Calculated properties

Intact adsorbed InMe3 on Ru(0001) surface with a 1/4 ML p(2×2) oxygen adlayer in hcp hollow sites (adsorbed at a surface density of 0.99 × 10¹⁴ per cm²) was studied in r2SCAN on r2SCAN+rVV10 geometries (remark: at best metastable, as a reacted form is lower), where its work function with the adsorbate present equals 4.85 eV.
Within r2SCAN+rVV10, Y substituting for Al at the 180° domain wall on (21-30) in wurtzite AlN (IDB* inversion domain boundary, kinks every 2½ unit cells, wall step by motion of these kinks, defect charge 0, 1 defect per 82 Å² of wall) (remark: not checked against measurements) is found to have a trapping energy of the defect at the domain wall, positive if attractive of 0.071 eV and an absolute energy difference between the two domains of 0.000 eV.
Within DD-PBE0, an O vacancy holding one H in amorphous In-Ga-Zn oxide (In:Ga:Zn = 4:1:1) (Fermi level at the conduction band minimum, against ½O2 and ½H2) (remark: a learned potential made the glass; not checked against measurements) is found to have a formation energy standard deviation among defect sites, charge +1 of 0.35 eV.
an isolated Ti adatom on a free-standing β-As monolayer was studied in r2SCAN+rVV10+SOC (remark: depends on the cell's size; such values missed their lab check), where its (+/0) level relative to the valence band maximum equals 0.01 eV, its (+/0) level's depth below the conduction band minimum equals 1.79 eV and its charge-state transition energy E(+1/0) on the absolute vacuum scale equals -5.54 eV.
the gas-phase dissociative electron attachment e⁻ + CBrI → CI⁻ + Br was studied in PBE0-D3(BJ)//ωB97X-D3(BJ) (remark: not checked against measurements), where its thermodynamic threshold (T = 0 K) equals 0.98 eV.
The H_{i}-O_{i} complex in monoclinic HfO2 (charge +1, on the O site with 3 Hf at 2.04 to 2.14 Å, atom: O with 1 O at 1.50 Å and 3 Hf at 2.20 to 2.21 Å, bonded to the defect's own O) was studied in PBEsol ΔSCF on r2SCAN geometries (remark: such values missed their lab check; less sure, as charge may have moved towards the hole), where its ΔEB(O 1s) relative to the same site in the perfect lattice equals 2.76 eV and its O 1s core-level binding energy shift relative to the average over O sites in the perfect crystal equals 2.52 eV.
Within HSE06, Ti on Zr's site in monoclinic ZrO2 in P21/c (in its lowest form at each charge) (remark: not checked against measurements) is found to have a lowest eigenvalue of the elastic dipole tensor in charge state 0 (positive for lattice expansion) of -10.1 eV, a P2 (q = 0), elastic dipole tensor eigenvalue with P1 ≤ P2 ≤ P3 (positive for expansion) of -6.9 eV and a largest principal value of the elastic dipole tensor in charge state 0 (positive for lattice expansion) of -5.3 eV.
A Mo_{C} center in diamond (C) (charge state 0, 2 unpaired spins, defect concentration 1e20 cm⁻³) was studied in r2SCAN + T-matrix and Boltzmann transport (remark: this method missed its lab check; leaves out scattering by the defect's spin or reorientation), where its average rate of phonon scattering by defects at 4 THz equals 12 ns⁻¹, its average rate of phonon scattering by defects at 6 THz equals 780 ns⁻¹, its average rate of phonon scattering by defects at 8 THz equals 56 ns⁻¹, its average rate of phonon scattering by defects at 12 THz equals 68 ns⁻¹, its average rate of phonon scattering by defects at 16 THz equals 150 ns⁻¹ and its average rate of phonon scattering by defects at 24 THz equals 120 ns⁻¹.